Computed values

According to r2SCAN, the (011) surface of La3Mn4Sn4 in Immm (remark: on (011), O next to La and Mn, H to La and Sn) has a r2SCAN energy of H$_{2}$O fragments coadsorbed on neighboring sites of -1.81 eV.
At the the study of doping limits (r2SCAN+rVV10, against HSE06's band edges) level, NdLi$_{3}$Te$_{3}$ in #148 shows an n-type pinning energy below the CBM of 0.12 eV, a p-type doping limit relative to the valence band maximum of 1.08 eV and a doping limit (lesser of n-type and p-type) of 0.12 eV.
At the r2SCAN level, V$_\text{Cu}^{×}$ in CuGeAsSe in #160 shows a change in net magnetic moment per vacancy of 0.00 μB.
According to r2SCAN, a dilute V solute in Sc7VB16 in P6/mmm has an impurity solution enthalpy of -2.21 eV, an enthalpy of solution of the dopant at saturation of 0.34 eV and a solute misfit volume ΔV of -7.4 Å3.